Q: What does r²SCAN give for Sr2NiSi (Amm2)?
A: The plasma energy is 1.49 eV, the square root of the mean-square Fermi velocity is 2.28 ×10⁵ m/s, the λ × ρ0 is 57.3 ×10⁻¹⁶ Ω m², the min. plasma freq. is 0.97 eV, the ωp,max is 2.12 eV and the resistivity–mean free path product along the best axis is 30.4 ×10⁻¹⁶ Ω m².

Q: What does r²SCAN+rVV10 give for K2HgBr2F2 (I4/mmm)?
A: The energy above the ground-state hull is 4 meV/atom, the cohesive energy Ec is 2.97 eV/atom, the volumetric mass density is 4.65 g/cc and the formation energy with SOC is -1.917 eV/atom.

Q: What does r²SCAN give for CaRhPdIn (F-43m) (remark: elastically unstable)?
A: The volumetric mass density is 8.30 g/cc.

Task: estimate the r²SCAN result for Mg6In2N (P4/mmm).
Answer: compression modulus 58 GPa

Task: estimate the r²SCAN+rVV10 result for C18H12F4MnN2O6 (P-1).
Answer: shear modulus G 9.9 GPa, E-modulus 26.3 GPa, Poisson's ratio σ 0.33, volumetric mass density 1.93 g/cc, bulk modulus B 18.5 GPa and AU 9.1

Q: What does r²SCAN give for Y2NiB10 (Pbam)?
A: The mean Bader atomic volume of yttrium is 13.9 Å^3, the mean Bader atomic volume of nickel is 11.2 Å^3 and the mean Bader atomic volume of boron is 8.8 Å^3.

Q: What does r²SCAN give for V4CuAuC2 (P-6m2)?
A: The worst-axis resistivity scaling figure of merit ρ0 × λ is 11.8 ×10⁻¹⁶ Ω m².

Q: What does r²SCAN shifted to the HSE06 gap with spin–orbit coupling give for YbBr2 (Pnnm)?
A: The refractive index n along [100] at λ = 589 nm is 1.93, the refractive index along the b axis at 589 nm is 1.96 and the refractive index nc at 589 nm is 2.04.

Task: estimate the r²SCAN result for Y3ZnS2 (Immm).
Answer: mean Bader atomic volume of yttrium 16.1 Å^3, mean Bader atomic volume of zinc 31.1 Å^3 and mean Bader atomic volume of sulfur 27.4 Å^3

Task: estimate the r²SCAN+U result for triclinic Cu4O(AsO4)2.
Answer: average QTAIM charge of Cu 1.28 e, average QTAIM charge of As 2.82 e and average QTAIM charge of O -1.20 e

Task: estimate the r²SCAN result for Cu12GeSi3 (P4/mmm).
Answer: density of states at the Fermi energy 0.26 per eV per atom

Q: What does r²SCAN give for ScPt9In2 (P4/mmm)?
A: The worst-axis resistivity scaling figure of merit ρ0 × λ is 15.8 ×10⁻¹⁶ Ω m².

Task: estimate the r²SCAN+rVV10 result for Hg2GeS4 (I-42m).
Answer: electron effective mass mn* (density of states) 0.19 m₀, Nc at room temperature 2.1e+18 cm^-3, energy separation between the two lowest conduction bands 1.85 eV, hole effective mass 0.91 m₀, hole DOS effective mass 1.6 m₀ and 300 K effective density of valence-band states NV 5.2e+19 cm^-3

Task: estimate the r²SCAN result for Ti6MnIn2 (P-62m).
Answer: shear modulus G 54.1 GPa, E-modulus 137 GPa, Poisson's ratio σ 0.27, volumetric mass density 5.87 g/cc, bulk modulus B 98.7 GPa and AU 0.08

Q: What does r²SCAN+rVV10 give for C11H12Cl2N2OS2 (P-1)?
A: The mean Bader atomic volume of carbon is 9.4 Å^3, the mean Bader atomic volume of hydrogen is 6.4 Å^3, the mean Bader atomic volume of oxygen is 17.1 Å^3, the mean Bader atomic volume of nitrogen is 11.9 Å^3, the mean Bader atomic volume of sulfur is 23.3 Å^3 and the mean Bader atomic volume of chlorine is 31.0 Å^3.

Task: estimate the r²SCAN result for YMg9Zn2 (I41/amd).
Answer: average QTAIM charge of Y 1.36 e and average QTAIM charge of Zn -4.12 e

Q: What does r²SCAN give for La2TiPdAs2O2 (P-4m2)?
A: The energy separation between the two highest valence bands is 0.00 eV.

Q: What does HSE06 give for Fr2RbMoF6 (Fm-3m)?
A: The largest absolute integrated magnetization in any Mo atomic sphere is 1.74 Bohr magnetons.

Q: What does r²SCAN give for TiFe2Al5 (I4/mmm)?
A: The mean Bader atomic volume of titanium is 12.1 Å^3, the mean Bader atomic volume of iron is 16.8 Å^3 and the mean Bader atomic volume of aluminum is 13.4 Å^3.

Q: What does r²SCAN give for LaZn2In2 (I4/mmm)?
A: The abs. cross section per particle volume (small sphere in water, 400–700 nm) is 12 μm²/μm³ and the abs. cross section per particle volume (small sphere in water, 700–1350 nm) is 4.6 μm²/μm³.

Q: What does HSE06 give for MgAtBr (C2/m)?
A: The computed energy band gap is 3.5 eV.

Task: estimate the r²SCAN result for CrSbSe (P21/c).
Answer: atomic volume 23 Å^3/atom

Task: estimate the r²SCAN result for RuPd2Al3 (P4/mmm).
Answer: worst-axis resistivity scaling figure of merit ρ0 × λ 28.7 ×10⁻¹⁶ Ω m²

Q: What does r²SCAN give for Mg5Al (P1)?
A: The imaginary part of the interband dielectric function at 0.5 eV is 153, the imaginary part of the interband dielectric function at 0.75 eV is 154, the imaginary part of the interband dielectric function at 1 eV is 67, the imaginary part of the interband dielectric function at 1.25 eV is 39, the imaginary part of the interband dielectric function at 1.5 eV is 25 and the imaginary part of the interband dielectric function at 2 eV is 11.